Calculated properties

1. Ti5Co2 [P-1], Ta substituting for Ti (12-fold site), 1 in 20: DFT (LDA) electronic DOS in a window of about ±0.4 eV centered on the Fermi energy 1.138 states/eV per atom
2. BaLaTe2 [P4/mmm], S substituting for Te (next to 4 Ba and 2 La), 1 in 16: DFT (LDA) electronic DOS in a window of about ±0.4 eV centered on the Fermi energy 0.611 states/eV per atom
3. Ba4SrAu5 [P4/mmm, #123], Cd substituting for Au (Cd(Au)) (site 1 of 3), 10% Cd doping: r2SCAN+SOC electronic DOS in a window of about ±0.4 eV centered on the Fermi energy 0.714 states/eV per atom
4. Fe2Al3Si [Fd-3m, #227], Ga substituting for Al (Ga(Al)), 1 of 12 replaced: DFT-HSE06 electronic DOS in a window of about ±0.4 eV centered on the Fermi energy 0.303 states/eV per atom